Simulation summary

1. RhNb (space group No. 123): WC density of states within about 0.4 eV of the Fermi level 0.882 states/eV per atom
2. Sc2Rh4Pt2B (space group I4/mmm), neutral Pt vacancy, 36-atom cell: r²SCAN+SOC density of states within about 0.4 eV of the Fermi level 0.652 states/eV per atom
3. Hf$_2$Se$_3$Te (space group No. 156), neutral Te on the Se site (site 6 of 6), 36-atom simulation cell: HSE06+D3(BJ) density of states within about 0.4 eV of the Fermi level 0.134 states/eV per atom
4. Sn$_2$Fe (space group No. 140), Ti on the Fe site, with 12.5% titanium: PBEsol (remark: not the ground state) density of states within about 0.4 eV of the Fermi level 0.655 states/eV per atom, spin polarisation near the Fermi level -29.76 %, net spin moment of the cell 9.814 μB, largest spin moment on one atom 1.878 μB
5. B2 AgLa: SG4 density of states within about 0.4 eV of the Fermi level 1.082 states/eV per atom
6. Ti$_2$Hf$_2$SSe$_7$ (space group No. 156), neutral Ti on the Hf site (next to 3 S and 3 Se), 36-atom simulation cell: r²SCAN+rVV10 density of states within about 0.4 eV of the Fermi level 0.221 states/eV per atom
7. SnGeTe$_2$ (space group No. 63): mBEEF density of states within about 0.4 eV of the Fermi level 0.261 states/eV per atom
8. V$_3$NbO$_8$ (space group No. 6): r²SCAN density of states within about 0.4 eV of the Fermi level 0.232 states/eV per atom, spin polarisation near the Fermi level 98.10 %, largest spin moment on one atom 1.478 μB